Calculated properties

low-density amorphous InGaZnO4 (5.53 g/cm³), O atom (bonded to 2 Ga and 1 Zn; 3.80 Å from the defect) at an O vacancy holding two H (charge +2; as one H on metal and a hydroxyl; the missing O was bonded to 2 In and 2 Zn; nearest metals In at 1.9 Å, In at 2.1 Å, Zn at 2.4 Å, Zn at 3.1 Å and Ga at 3.6 Å) / DFT-r2SCAN (remark: such values missed their lab check; a learned potential made the glass) / nuclear quadrupole coupling constant C_Q of ¹⁷O 5.19 MHz / ηQ 0.38
amorphous Al2O3 with 7.2 F atoms/nm², surface Al atom (bonded to F and 4 O, and to S of the adsorbate; 1.8 Å below the adsorbate-free surface's top heavy atom) beside intact adsorbed H2S, 0.90 nm⁻² coverage / r²SCAN+rVV10 (remark: one small patch, and a learned potential made the glass; the surface is metastable, as it has a lower form; a bond of the surface opens) / length of the Al–F bond 1.82 Å / minimum Al–O bond length 1.83 Å / longest Al–O bond 2.09 Å / Al–S bond length to the adsorbate 2.49 Å
native copper oxide modeled as Cu2O(100) with 5.6 bridging OH nm⁻², MoF6 adsorbed, 1.43 nm² surface unit cell / HSE06-D3(BJ)//r²SCAN+rVV10 (remark: not checked against measurements; a structure isn't fully relaxed; an electron probably moves on adsorption; its electronic state is in doubt; the adsorbed molecule is an ion) / molecular adsorption energy (negative if bound) -1.41 eV
diamond cubic Si in Fd-3m, Fe_Si, charge -1, spin 5/2, about Td symmetry, nucleus: Fe with 4 Si at 2.39 Å, part of the defect and with the most spin / PBEsol on HSE06 geometries (remark: transition-metal guests' couplings missed their lab check; not a gapped ground state in this method; the orbital term is left out, and may be large) / isotropic ⁵⁷Fe hyperfine coupling constant A_iso -3.06 MHz / ⁵⁷Fe dipolar hyperfine parameter A_dip (A∥ = A_iso + 2A_dip) 0.00 MHz
Si0.5Ge0.5(100) with Si–OH and Ge–H on every dimer, alternating sides along the dimer row, C atom (in C2H4O2; bonded to 2 O and C, and to Ge of the surface) of reacted acetic acid (inserted into a surface Ge-Si bond), 0.82 nm⁻² coverage / HSE06 ΔSCF on r²SCAN+rVV10 geometries (remark: not checked against measurements; one random arrangement of the alloy; other products may be lower) / C 1s core-electron binding energy shift (ΔCEBE) relative to C bound to 2 O and C in an isolated AcOH molecule -3.59 eV
an isolated pair of neutral Cr and Rb atoms, lowest electronic state found, relative to the separate atoms / scalar-relativistic Hartree-Fock (remark: not checked against measurements) / potential energy of interaction with the atoms 0.6 Å apart 860.6 eV / potential energy of interaction with the atoms 0.7 Å apart 519.4 eV / potential energy of interaction with the atoms 0.8 Å apart 319.4 eV / potential energy of interaction with the atoms 0.9 Å apart 200.6 eV / potential energy of interaction with the atoms 1 Å apart 130.7 eV / potential energy of interaction with the atoms 1.1 Å apart 87.10 eV
(11-20)-plane 180° domain wall of wz-Al0.667Gd0.333N, (11-20) armchair IDB, one 240-site random-alloy cell / LDA on r²SCAN+rVV10 geometries (remark: not checked against measurements) / domain wall formation energy (DWE) 209 mJ/m² / average domain wall migration barrier per unit area for a one-step advance of a flat wall 174 mJ/m²
polar orthorhombic (Pca21) Hf0.5Zr0.5O2 with La on 6.25% of the cation sites and F on 3.12% of the anion sites, stress-free, one quasi-random Hf15Zr15La2O62F2 cell, single domain, axis 1 the long one and 3 along the polarization as counted from fluorite / DFT-r2SCAN (remark: not checked against measurements) / elastic stiffness coefficient c11 (Voigt notation) 322 GPa / elastic stiffness coefficient c22 (Voigt notation) 377 GPa / elastic stiffness coefficient c33 (Voigt notation) 374 GPa / elastic stiffness coefficient c23 (Voigt notation) 130 GPa / elastic stiffness coefficient c13 (Voigt notation) 100 GPa / elastic stiffness coefficient c12 (Voigt notation) 130 GPa
RhF5* dissociation to RhF4* + F* on Si-terminated RhSi(011), a MnP-type structure indexed with b < a < c / RPBE//rev-vdW-DF2 (remark: the saddle is mainly another motion than the bond's breaking; further bonds break past the saddle) / ETS − EIS, with the adsorbed reactant as initial state 0.08 eV
trimethyl(pyrrolidino)silane adsorbed on amorphous SiO2 with 4.1 OH per nm², coverage 0.69 per nm², reacted: SiC7H18N (with H from the surface, unbound) / rev-vdW-DF2//r²SCAN+rVV10 (remark: the same calculation in r2SCAN+rVV10 missed its lab check; one small patch, and a learned potential made the glass; the surface is metastable, as it has a lower form; other products may be lower) / reactive adsorption energy E_ads vs. gas-phase adsorbate (more negative = stronger binding) -1.20 eV
one Ti atom on free-standing monolayer graphene with a single C vacancy at 6% biaxial stretching / rev-vdW-DF2 on r²SCAN+rVV10 geometries (remark: the same calculation in r2SCAN+rVV10 missed its lab check) / E_ads at the most favorable site, referenced to the isolated atom, positive for binding 9.56 eV / transition-state energy relative to the isolated atom, for passage through the sheet -7.55 eV / most favourable site energy, adatom on the perfect sheet taken as zero -7.10 eV / energy of the penetration transition state referenced to the adatom on the pristine sheet -5.09 eV
interstitial H in amorphous In-Ga oxide (In:Ga = 1:5), mean over 5 sites with 2 Ga around the site / DFT-HSE06 (remark: a learned potential made the glass; not checked against measurements; in r2SCAN it would probably ionise first at some sites) / ΔE‡ of the lowest-barrier H hop among metals, defect charge -1 0.63 eV
RuAl (110) surface, bare before adsorption, with 23.9 × 10¹⁴ H atoms/cm² adsorbed, removal of one surface atom as AlH3(g), surface unit cell of 1.00 nm² / r²SCAN+rVV10 (remark: not checked against measurements; an upper bound; its electronic state is in doubt; r2SCAN+rVV10's magnetism here may be an artefact) / removal energy of the most easily removed site found, with surface species providing any ligands 6.01 eV
hydroxylated anatase TiO2(001), with 4.7 terminal OH per nm², S atom (in C2H5S; bonded to C, and to Ti of the surface; accepting an H bond from O) of the adsorbed product of the step OH* + EtSH → SEt* + H2O, coverage 0.78 per nm² / PBEsol ΔSCF on r²SCAN+rVV10 geometries (remark: its lab check passed, but had no case like this; the real surface's full reconstruction is left out; the product may have lower forms) / S 2p3/2 core ionization energy (relative to the vacuum level of the surface with no adsorbate, calibrated using one experimental peak) 167.14 eV
ZrO2 in P4_2/nmc, H_O / DFT-r2SCAN (remark: this charge state isn't settled) / closest hydrogen–oxygen distance, charge state +3 0.98 Å / H displacement from the ideal lattice site, charge state +3 1.97 Å / closest hydrogen–zirconium distance, charge state -3 1.91 Å / H displacement from the ideal lattice site, charge state -3 1.29 Å
amorphous oxide with a metal composition of In:Ga:Zn = 1:4:1, Ga atom (bonded to 5 O; 3.99 Å from the defect) at interstitial H (charge -1; as a hydroxyl; nearest metals Ga at 2.6 Å, In at 2.7 Å, In at 2.8 Å, In at 2.9 Å and Zn at 2.9 Å) / DFT-r2SCAN (remark: not checked against measurements; a learned potential made the glass; metals trap two of the electrons, and in HSE06 such forms are almost never as stable as charge +1; includes a lasting rearrangement of the glass; without the cell's charged background, about 0.2 eV higher per unit of positive charge; with the core hole its sign may differ) / ΔEB(Ga 1s, initial state) with respect to the pristine-film Ga average -0.17 eV / initial-state Ga 1s core-level shift (CLS) from the same atom's binding energy in the pristine structure -0.30 eV